First-principles data

Crystal  Case  Theory  Remark  Result
conversion of adsorbed AlCl3 and adsorbed ScBr3 into adsorbed AlBrCl3 and adsorbed ScBr2 on Al/Sc-terminated Al3Sc(111)  -  harmonic transition-state theory on rev-vdW-DF2  this method missed its lab check on barriers; only an estimate, as no saddle converged; further bonds break past the saddle  log10 of the forward rate constant in s⁻¹ at 200 °C, per site at unit coverages -1.5; log10 of the forward rate constant in s⁻¹ at 300 °C, per site at unit coverages 1.0; log10 of the forward rate constant in s⁻¹ at 400 °C, per site at unit coverages 2.9
reaction between surface-bound MoO2Br2 and one hydrogen adatom that leaves MoO2Br and HBr adsorbed on the Si-terminated (10-11) face of hexagonal MoSi2  -  harmonic transition-state theory on RPBE//rev-vdW-DF2  -  log10 of the forward rate constant in s⁻¹ at 200 °C, per site at unit coverages -0.6; log10 of the forward rate constant in s⁻¹ at 300 °C, per site at unit coverages 1.9; log10 of the forward rate constant in s⁻¹ at 400 °C, per site at unit coverages 3.7; 300 °C reverse rate constant per site at unit coverages, log10(k/s⁻¹) 7.5
reaction Ir(cyclo[CCH2CH2CHCHCH2CH2CH])(Cp)* → Ir(Cp)* + cyclo[CCH2CH2CHCHCH2CH2CH]* on Ir(111)  -  harmonic transition-state theory on optB88-vdW//rev-vdW-DF2  the same calculation in rev-vdW-DF2 missed its lab check on barriers; no saddle was found on the path  200 °C forward rate constant, log10(k/s⁻¹) 0.5; 300 °C forward rate constant, log10(k/s⁻¹) 3.0; 400 °C forward rate constant, log10(k/s⁻¹) 4.8; 300 °C reverse rate constant per site at unit coverages, log10(k/s⁻¹) 2.4
surface reaction CH3C(CH2)N_ads → CH3C(CH)N_ads + H_ads on single-crystal Mo(111)  -  harmonic transition-state theory on optB88-vdW//rev-vdW-DF2  the same calculation in rev-vdW-DF2 missed its lab check on barriers  200 °C forward rate constant, log10(k/s⁻¹) 10.9; 300 °C forward rate constant, log10(k/s⁻¹) 11.3; 400 °C forward rate constant, log10(k/s⁻¹) 11.6; 300 °C reverse rate constant per site at unit coverages, log10(k/s⁻¹) 4.7
elementary step SiHCl* → SiCl* + H* at the Si/Ti-terminated (0001) surface of Ti5Si3  -  harmonic transition-state theory on rev-vdW-DF2  this method missed its lab check on barriers; the program warned about an electronic state; the barrier may be too low, as DFT didn't follow the whole path  200 °C forward rate constant, log10(k/s⁻¹) 5.5; 300 °C forward rate constant, log10(k/s⁻¹) 6.8; 400 °C forward rate constant, log10(k/s⁻¹) 7.7; 300 °C reverse rate constant per site at unit coverages, log10(k/s⁻¹) 1.6
the reaction NH3* + O* → NH2* + OH* on Ru(0001)  -  harmonic transition-state theory on optB88-vdW//rev-vdW-DF2  the same calculation in rev-vdW-DF2 missed its lab check on barriers  log10 of the forward rate constant in s⁻¹ at 200 °C, per site at unit coverages 1.1; log10 of the forward rate constant in s⁻¹ at 300 °C, per site at unit coverages 3.1; log10 of the forward rate constant in s⁻¹ at 400 °C, per site at unit coverages 4.5; 300 °C reverse rate constant per site at unit coverages, log10(k/s⁻¹) 8.3
reaction CHCHCCHCH* + O* → CHCHCCHC* + OH* on the Ni(111) surface  -  harmonic transition-state theory on optB88-vdW//rev-vdW-DF2  the same calculation in rev-vdW-DF2 missed its lab check on barriers  log10 of the forward rate constant in s⁻¹ at 200 °C, per site at unit coverages -2.1; log10 of the forward rate constant in s⁻¹ at 300 °C, per site at unit coverages 0.6; log10 of the forward rate constant in s⁻¹ at 400 °C, per site at unit coverages 2.5; 300 °C reverse rate constant per site at unit coverages, log10(k/s⁻¹) 3.4
the reaction Pt(CH2CHCH2)2* → Pt(CH2CHCH2)* + CH2CHCH2* on Si-terminated PtSi(011) (axes b < a < c)  -  harmonic transition-state theory on rev-vdW-DF2  this method missed its lab check on barriers  200 °C forward rate constant, log10(k/s⁻¹) 7.4; 300 °C forward rate constant, log10(k/s⁻¹) 8.4; 400 °C forward rate constant, log10(k/s⁻¹) 9.1; 300 °C reverse rate constant per site at unit coverages, log10(k/s⁻¹) 7.2; log10 of the reactive uptake coefficient per gas-surface collision at T = 300 °C 0.0
Cl-elimination step cyclo[CH(SiCl)CHCHCHCH]* → cyclo[CH(Si)CHCHCHCH]* + Cl* on a CoSi(100) slab with Co/Si termination  -  harmonic transition-state theory on r2SCAN+rVV10//rev-vdW-DF2  the same calculation in rev-vdW-DF2 missed its lab check on barriers; the saddle has no imaginary mode on a rigid slab; the saddle is mainly another motion than the bond's breaking; the slab's lower magnetic state isn't used  200 °C forward rate constant, log10(k/s⁻¹) 7.0; 300 °C forward rate constant, log10(k/s⁻¹) 8.1; 400 °C forward rate constant, log10(k/s⁻¹) 8.8; 300 °C reverse rate constant per site at unit coverages, log10(k/s⁻¹) 10.9
elementary step O2* → 2O* on Rh(111) with a Cl precoverage of 6.0 × 10¹⁴ atoms/cm²  lateral cell area: 1.01 nm²  harmonic transition-state theory on RPBE//rev-vdW-DF2  -  200 °C forward rate constant, log10(k/s⁻¹) 9.3; 300 °C forward rate constant, log10(k/s⁻¹) 10.0; 400 °C forward rate constant, log10(k/s⁻¹) 10.4; 300 °C reverse rate constant per site at unit coverages, log10(k/s⁻¹) -6.2
reaction Rh(C2H4)(Cp)* → Rh(C2H4)* + (Cp)* on Si-terminated MnP-type RhSi(011) (axes b < a < c)  -  harmonic transition-state theory on optB88-vdW//rev-vdW-DF2  the same calculation in rev-vdW-DF2 missed its lab check on barriers; the barrier may be far too high, as the path may not begin at the reactant's lowest pose; DFT didn't follow the whole path  200 °C forward rate constant, log10(k/s⁻¹) 7.8; 300 °C forward rate constant, log10(k/s⁻¹) 8.7; 400 °C forward rate constant, log10(k/s⁻¹) 9.2; 300 °C reverse rate constant per site at unit coverages, log10(k/s⁻¹) 7.7
reaction ZrCpCl* → ZrCl* + (Cp)* on Si-terminated ZrSi2(021) (axes c < a < b)  -  harmonic transition-state theory on r2SCAN+rVV10//rev-vdW-DF2  the same calculation in rev-vdW-DF2 missed its lab check on barriers; DFT didn't follow the whole path  200 °C forward rate constant, log10(k/s⁻¹) -5.6; 300 °C forward rate constant, log10(k/s⁻¹) -2.2; 400 °C forward rate constant, log10(k/s⁻¹) 0.2; 300 °C reverse rate constant per site at unit coverages, log10(k/s⁻¹) 6.6